Computed values

| Formula | Space group | System | Method | Remark | Result |
|---|---|---|---|---|---|
| Y6As5S | C2/m | under biaxial strain of +3% in the (001) plane, other dimensions fixed | SCAN+rVV10 | - | average DOS within approximately ±0.4 eV of the Fermi level 0.175 states/eV per atom |
| CoPdAu2In | P3m1 | uniaxially strained by -1% along [0001] | HISS | - | average DOS within approximately ±0.4 eV of the Fermi level 0.316 states/eV per atom; largest local magnetic moment (spin contribution) 2.058 Bohr magnetons; E_strained − E_unstrained 0.976 meV/atom; uniaxial stress σ (positive in tension) -1.726 GPa |
| V3Se | I-42m | - | AM05 | - | average DOS within approximately ±0.4 eV of the Fermi level 0.942 states/eV per atom |
| Ta4Al2CN | P-31m | - | r2SCAN meta-GGA | - | average DOS within approximately ±0.4 eV of the Fermi level 0.334 states/eV per atom; energy relative to the P-3m1 ordering 6.367 meV/atom |
| Ni12InSi3 | P4/mmm | - | DFT (PBEsol) | - | average DOS within approximately ±0.4 eV of the Fermi level 0.824 states/eV per atom; VRH shear modulus G 100.6 GPa; Hill-averaged Young's modulus 262.1 GPa; elastic stiffness c11 312.9 GPa; elastic stiffness c12 176.0 GPa; elastic stiffness c13 174.9 GPa |
| Zn3N2 | C2/m | - | EV93 | - | average DOS within approximately ±0.4 eV of the Fermi level 0.035 states/eV per atom |
| Sn2WMoSe8 | P3m1 | applied [0001]–[1-100] shear of +2.25% | DFT-LDA | - | average DOS within approximately ±0.4 eV of the Fermi level 0.296 states/eV per atom |
| Ba3Ca3CdAu4 | Cm | - | DFT (PBEsol) | - | average DOS within approximately ±0.4 eV of the Fermi level 0.712 states/eV per atom |
| Ge2SeS3 | Pmc2_1 | - | DFT-LDA | - | average DOS within approximately ±0.4 eV of the Fermi level 0.115 states/eV per atom |
| MnPd4Pt | C2/m | - | HSE06 hybrid DFT | - | average DOS within approximately ±0.4 eV of the Fermi level 0.596 states/eV per atom; spin polarisation near the Fermi level -30.11 %; largest local magnetic moment (spin contribution) 4.479 Bohr magnetons |
| Y6Rh2Al5InGe4 | Amm2 | - | r2SCAN meta-GGA | - | average DOS within approximately ±0.4 eV of the Fermi level 0.292 states/eV per atom |
| HfMn2AsP | P4/mmm | - | r2SCAN meta-GGA | - | average DOS within approximately ±0.4 eV of the Fermi level 0.751 states/eV per atom |
| TaCu3 | Pmmn | - | BEEF-vdW | - | average DOS within approximately ±0.4 eV of the Fermi level 0.392 states/eV per atom |
| Mg3HfRh8 | P3m1 | - | rev-vdW-DF2 | - | average DOS within approximately ±0.4 eV of the Fermi level 0.727 states/eV per atom |
| IrPtCo6Si4 | Pm | +1% biaxial strain in the (001) plane | DFT-LDA | - | average DOS within approximately ±0.4 eV of the Fermi level 0.920 states/eV per atom; spin polarisation near the Fermi level -11.30 %; largest local magnetic moment (spin contribution) 0.465 Bohr magnetons |
| Nb2WMoSe8 | Pmm2 | uniaxially strained by +2.25% along [100] | r2SCAN+rVV10 | - | average DOS within approximately ±0.4 eV of the Fermi level 0.397 states/eV per atom |
| HfTi3Se8 | C2/m | +0.75% (001) biaxial strain | DFT (PBEsol) | doubtful: the average over energy may be far from the value at the Fermi level itself, and can even change the other way | average DOS within approximately ±0.4 eV of the Fermi level 0.297 states/eV per atom |
| Zr3TiSe8 | R-3m | at a pressure of 1 GPa | rev-vdW-DF2 | doubtful | average DOS within approximately ±0.4 eV of the Fermi level 0.206 states/eV per atom |
| Ba5Ga5Sn | P-6m2 | - | HSEsol+SOC | - | average DOS within approximately ±0.4 eV of the Fermi level 0.304 states/eV per atom |
| Ga7N2As3Sb2 | R3m | at 1 GPa | HSE06 hybrid DFT | - | average DOS within approximately ±0.4 eV of the Fermi level 0.090 states/eV per atom |
| Ag8In3 | C2/m | - | DFT (PBEsol) | - | average DOS within approximately ±0.4 eV of the Fermi level 0.271 states/eV per atom |
| Mg12Zn2In3Ga | P-6 | - | r2SCAN meta-GGA | - | average DOS within approximately ±0.4 eV of the Fermi level 0.361 states/eV per atom |
| Co2AgS4 | Fd-3m | at a pressure of 2.5 GPa | DFT (PBEsol) | - | average DOS within approximately ±0.4 eV of the Fermi level 0.500 states/eV per atom |
| HfMoZr4N6 | Pm | +1.2% uniaxial strain along [001] | HLE17 | - | average DOS within approximately ±0.4 eV of the Fermi level 0.358 states/eV per atom |